crystal, symmetry, system, functional, remark, result, measured
ErNbAl4, F-43m, -, MACE-MPA-0 (machine-learned potential), -, modulus of rigidity (Hill average) 81.24 GPa; Hill-averaged Young's modulus 200.5 GPa; elastic stiffness constant C11 228.7 GPa; elastic stiffness constant C12 73.96 GPa; elastic stiffness constant C44 83.91 GPa; ν_H 0.234, -
Sr2YSbO6, C2/m, -, MACE-MPA-0 (machine-learned potential), -, modulus of rigidity (Hill average) 65.21 GPa; Hill-averaged Young's modulus 167.4 GPa; ν_H 0.284; polycrystalline P-wave velocity 6.260 km s⁻¹; v_t (polycrystal) 3.441 km s⁻¹; θ_D from elastic constants 468.0 K, -
LaAgTe2, P212121, -, MACE-MPA-0+D3(BJ) (machine-learned potential), -, modulus of rigidity (Hill average) 18.98 GPa; Hill-averaged Young's modulus 48.83 GPa; frequency of the highest optical mode at Γ in the computed cell 167.1 1/cm; ν_H 0.286; polycrystalline P-wave velocity 3.088 km s⁻¹; v_t (polycrystal) 1.689 km s⁻¹, -
SrLu2S2H4, I4/mmm, -, GGA-PBEsol, -, modulus of rigidity (Hill average) 58.75 GPa; Hill-averaged Young's modulus 141.6 GPa; elastic stiffness constant C11 166.1 GPa; elastic stiffness constant C12 37.77 GPa; elastic stiffness constant C13 46.72 GPa; elastic stiffness constant C33 129.7 GPa, -
TlSiS3, P-31m, -, rVV10, -, modulus of rigidity (Hill average) 13.64 GPa; Hill-averaged Young's modulus 35.78 GPa; elastic stiffness constant C11 83.89 GPa; elastic stiffness constant C12 31.59 GPa; elastic stiffness constant C13 11.17 GPa; elastic stiffness constant C33 38.77 GPa, -
γ-CuI, F-43m, at 0.5 GPa, GGA-PBEsol, -, modulus of rigidity (Hill average) 16.56 GPa; Hill-averaged Young's modulus 45.02 GPa; elastic stiffness constant C11 66.00 GPa; elastic stiffness constant C12 46.90 GPa; elastic stiffness constant C44 23.95 GPa, "CuI (sphalerite, F-43m) at ambient pressure: C11 = 45.1 GPa, C12 = 30.7 GPa, C44 = 18.2 GPa"
BaSnTe2, P4/mmm, -, GGA-PBEsol, -, modulus of rigidity (Hill average) 17.44 GPa; Hill-averaged Young's modulus 45.29 GPa; frequency of the highest optical mode at Γ in the computed cell 139.2 1/cm; ν_H 0.298; polycrystalline P-wave velocity 3.256 km s⁻¹; v_t (polycrystal) 1.746 km s⁻¹, -
BiGaWO6, P312, -, PET-OMat-S (machine-learned potential), -, modulus of rigidity (Hill average) 59.52 GPa; Hill-averaged Young's modulus 155.7 GPa; elastic stiffness constant C11 251.7 GPa; elastic stiffness constant C12 116.9 GPa; elastic stiffness constant C13 90.06 GPa; elastic stiffness constant C33 160.2 GPa, -
Zn3Al2O6, R3m, -, PET-OMat-S (machine-learned potential), -, modulus of rigidity (Hill average) 53.58 GPa; Hill-averaged Young's modulus 144.8 GPa; elastic stiffness constant C11 231.1 GPa; elastic stiffness constant C12 140.4 GPa; elastic stiffness constant C13 104.1 GPa; elastic stiffness constant C33 302.4 GPa, -
Zn3HgS3Te, Pmm2, -, PET-MAD-S 1.6 (machine-learned potential), -, modulus of rigidity (Hill average) 24.33 GPa; Hill-averaged Young's modulus 64.66 GPa; ν_H 0.329; polycrystalline P-wave velocity 4.136 km s⁻¹; v_t (polycrystal) 2.090 km s⁻¹; θ_D from elastic constants 244.9 K, -
Zr2VAl3, R-3m, -, HSE12s, doubtful, modulus of rigidity (Hill average) 96.71 GPa; Hill-averaged Young's modulus 226.5 GPa; elastic stiffness constant C11 234.5 GPa; elastic stiffness constant C12 50.50 GPa; elastic stiffness constant C13 55.10 GPa; elastic stiffness constant C33 243.0 GPa, -
K2CaI2Br2, Cm, -, SevenNet-l3i5+D3(BJ) (machine-learned potential), -, modulus of rigidity (Hill average) 7.70 GPa; Hill-averaged Young's modulus 19.82 GPa; frequency of the highest optical mode at Γ in the computed cell 188.8 1/cm; alloy formation enthalpy from the C2/m parent compounds K2CaBr4 and K2CaI4 3.911 meV atom⁻¹; ν_H 0.286; polycrystalline P-wave velocity 2.732 km s⁻¹, -
AgHg2GaSe4, I-42m, -, GGA-PBEsol, -, modulus of rigidity (Hill average) 16.28 GPa; Hill-averaged Young's modulus 44.49 GPa; elastic stiffness constant C11 69.32 GPa; elastic stiffness constant C12 49.70 GPa; elastic stiffness constant C13 49.11 GPa; elastic stiffness constant C33 65.83 GPa, -
Cd5SSeTe3, R3m, -, PET-MAD-S 1.6 (machine-learned potential), -, modulus of rigidity (Hill average) 14.04 GPa; Hill-averaged Young's modulus 37.92 GPa; elastic stiffness constant C11 64.05 GPa; elastic stiffness constant C12 31.43 GPa; elastic stiffness constant C13 29.73 GPa; elastic stiffness constant C33 71.94 GPa, -
Zn4P2IBr, I-4, -, GGA-PBEsol, -, modulus of rigidity (Hill average) 19.08 GPa; Hill-averaged Young's modulus 50.32 GPa; elastic stiffness constant C11 60.41 GPa; elastic stiffness constant C12 37.19 GPa; elastic stiffness constant C13 37.96 GPa, -
SrScIr4, F-43m, -, PET-OMat-S (machine-learned potential), -, modulus of rigidity (Hill average) 46.48 GPa; Hill-averaged Young's modulus 128.1 GPa; elastic stiffness constant C11 217.9 GPa; elastic stiffness constant C12 154.4 GPa; elastic stiffness constant C44 60.03 GPa; ν_H 0.378, -
Ca2MgNBi, P4/mmm, -, PET-OMAD-S (machine-learned potential), -, modulus of rigidity (Hill average) 50.76 GPa; Hill-averaged Young's modulus 120.1 GPa; elastic stiffness constant C11 126.9 GPa; elastic stiffness constant C12 15.60 GPa; elastic stiffness constant C13 41.14 GPa; elastic stiffness constant C33 120.7 GPa, -
Pb2SnSe3, P-3m1, -, PET-OMAD-S (machine-learned potential), -, modulus of rigidity (Hill average) 22.10 GPa; Hill-averaged Young's modulus 57.34 GPa; elastic stiffness constant C11 76.21 GPa; elastic stiffness constant C12 24.73 GPa; elastic stiffness constant C13 40.38 GPa; elastic stiffness constant C33 61.10 GPa, -
InGa3PSb3, P3m1, -, rVV10+SOC, -, modulus of rigidity (Hill average) 24.36 GPa; Hill-averaged Young's modulus 61.82 GPa; elastic stiffness constant C11 77.33 GPa; elastic stiffness constant C12 29.23 GPa; elastic stiffness constant C13 21.83 GPa; elastic stiffness constant C33 101.8 GPa, -
Ta2TiSi3C6, P3m1, -, MACE-MPA-0 (machine-learned potential), -, modulus of rigidity (Hill average) 70.52 GPa; Hill-averaged Young's modulus 184.9 GPa; elastic stiffness constant C11 284.1 GPa; elastic stiffness constant C12 116.5 GPa; elastic stiffness constant C13 97.55 GPa; elastic stiffness constant C33 280.0 GPa, -
Mg2ZrGeN4, Pmn21, -, PET-OMat-S (machine-learned potential), -, modulus of rigidity (Hill average) 62.56 GPa; Hill-averaged Young's modulus 162.1 GPa; ν_H 0.295; polycrystalline P-wave velocity 7.135 km s⁻¹; v_t (polycrystal) 3.845 km s⁻¹; θ_D from elastic constants 541.1 K, -
HfZrCN, Pmm2, -, PET-OMat-S (machine-learned potential), -, modulus of rigidity (Hill average) 149.3 GPa; Hill-averaged Young's modulus 368.0 GPa; ν_H 0.233; polycrystalline P-wave velocity 6.568 km s⁻¹; v_t (polycrystal) 3.877 km s⁻¹; θ_D from elastic constants 553.1 K, -
SrCaO2, I41/amd, -, rigid-ion Morse (force field), -, modulus of rigidity (Hill average) 51.07 GPa; Hill-averaged Young's modulus 129.5 GPa; elastic stiffness constant C11 204.2 GPa; elastic stiffness constant C12 34.53 GPa; elastic stiffness constant C13 36.81 GPa; elastic stiffness constant C33 214.2 GPa, -
Mg2Zn4S5Se, P3m1, -, MACE-MPA-0 (machine-learned potential), -, modulus of rigidity (Hill average) 25.62 GPa; Hill-averaged Young's modulus 67.50 GPa; elastic stiffness constant C11 98.82 GPa; elastic stiffness constant C12 48.14 GPa; elastic stiffness constant C13 37.16 GPa; elastic stiffness constant C33 112.5 GPa, -